Computed values

DFT-LDA gives tetragonal (P42/nmc) HfO2 co-doped with 3.12 at.% Ca and 3.12 at.% W (cation basis) (no applied stress, one SQS realization with cell contents Hf30CaWO64) (remark: the same calculation in r2SCAN+rVV10 missed its lab check; the tetragonal cell is distorted, and is tetragonal only on average; linear only in small fields) a mean static permittivity (at fixed strain) of 43.6, a lowest principal static permittivity (at fixed strain) of 20.5, a middle principal static permittivity (at fixed strain) of 44.5 and a highest principal static permittivity (at fixed strain) of 65.7. RPBE on rescaled r²SCAN geometries gives the V_Al–N complex in AlCTi2 (space group P63/mmc) (relative to the vacancy-free host, N adjacent to 2 Al and 2 Ti, NH3 as N source and H2 as by-product, pure Al as reservoir for the removed Al) (remark: not checked against measurements) a solution energy (without zero-point energy) of 2.60 eV and a solution energy (with zero-point energy from r2SCAN) of 2.18 eV. DD-PBE0 on HSE06 geometries predicts that a F–F defect pair (F(O)–F(O)) in rutile titanium dioxide (space group P42/mnm) (charge +1, spin 1/2, about C1 symmetry, nucleus: Ti with 6 O at 2.01 to 2.04 Å, with the most spin) (remark: hardly checked against measurements for such a metal; this charge is never the stable one; much of the isotropic part may be the PAW potential's error; the orbital term is left out, and may be large) has an isotropic ⁴⁷Ti hyperfine coupling a of 21.8 MHz. PBEsol on HSE06 geometries gives a Sb–Te defect pair (Sb(Si)–Te(Si)) in c-silicon (charge 0, spin 1/2, about C3v symmetry, nucleus: Te with 3 Si at 2.56 to 2.57 Å and 1 Sb at 3.25 Å, part of the defect, 2.56 Å from the atom with the most spin) (remark: the cell is far too small for this state) a net spin on the atom (in its Voronoi cell) of 0.029 electrons. HSE06 on r²SCAN geometries predicts that an O atom (bonded to 4 In at 2.08 to 2.25 Å) in In-Zn-O in the amorphous phase (In:Zn at. ratio 2:1) (defect-free, melt-quenched sample 8) (remark: such values missed their lab check; a learned potential made the glass) has a quadrupole coupling C_Q of ¹⁷O of -1.76 MHz. r²SCAN gives an O atom (bonded to 1 In and 3 Zn; 2.98 Å from the defect) at an O vacancy holding two H (charge +2; as one H on metal and a hydroxyl; the missing O was bonded to 1 Ga and 2 Zn; nearest metals Ga at 1.9 Å, Zn at 2.0 Å, Zn at 2.5 Å, Ga at 3.3 Å and Zn at 3.4 Å) in amorphous In-Ga-Zn oxide (In:Ga:Zn = 1:1:2) (remark: not checked against measurements; a learned potential made the glass; without the cell's charged background, about 0.2 eV higher per unit of positive charge; with the core hole its sign may differ) an initial-state O 1s binding-energy shift (relative to its element's mean in the defect-free film) of 0.64 eV and an initial-state O 1s binding-energy shift (relative to the same atom without the defect) of 0.72 eV. r²SCAN+rVV10 predicts that a shorted capacitor of polar (Pca21) HfO2 (001) between W(110) electrodes (8 cation planes thick, bcc W strained to fit the film, abrupt single-domain model, polarization counted from cubic fluorite, with 1/2 N added for each outermost cation at its top interface, at the bottom electrode) (remark: this method missed its lab check; includes any change in the interface's bonding) has a change in the electron barrier on polarization switching (pointing away from the electrode minus toward it) of -0.57 eV and an effective screening length of -0.044 Å. ωB97M-V/SMD//B3LYP-D4 predicts that the cleavage of the Si–Si bond in the Si cluster model Si(OH)3-SiF3 by aqueous F⁻ (3 additional explicit water molecules, 1 M etchant, associative mechanism) (remark: this method missed its lab check) has an electronic energy of the product complex relative to the separated reactants of -166.0 kJ/mol.